Calculated properties

Crystal & Space group & Case & Functional & Remark & Result \\
\hline
Al2SbAs & P-4m2 & Hf on Al's site, an ordered alloy & DD-RSH-CAM & this method missed its lab check on levels & photoluminescence linewidth at 300 K for recombination of a valence-band hole with the defect in charge state 0 0.22 eV \\
InAl3P4 & P-43m & lithium at the indium position, an ordered alloy & DD-RSH-CAM & - & luminescence band width at 300 K for capture of an electron by the defect with charge -1 0.38 eV \\
MgZnO2 & Pmc21 & iridium at the magnesium position, an ordered alloy & DD-RSH-CAM & - & luminescence band width at 300 K for capture of an electron by the defect with charge +2 0.78 eV \\
GaAl3P4 & P-43m & niobium at the aluminum position, an ordered alloy & HSE06 & - & luminescence band width at 300 K for capture of an electron by the defect with charge +1 0.24 eV \\
HfSiO4 & I41/amd & C on Hf's site & DD-RSH-CAM & - & photoluminescence linewidth at 300 K for recombination of a valence-band hole with the defect in charge state -1 1.27 eV \\
InAl3As4 & P-43m & vanadium (V, which isn't a vacancy) on In's site, an ordered alloy & HSE06 & this method missed its lab check on levels & photoluminescence linewidth at 300 K for recombination of a valence-band hole with the defect in charge state -1 0.24 eV \\
MgZnSe2 & P-4m2 & tin at the selenium position, an ordered alloy & HSE06 & - & luminescence band width at 300 K for capture of an electron by the defect with charge +1 0.43 eV \\
MgAl2O4 spinel & Fd-3m & W on Mg's site & DD-RSH-CAM & - & photoluminescence linewidth at 300 K for recombination of a valence-band hole with the defect in charge state +1 0.89 eV \\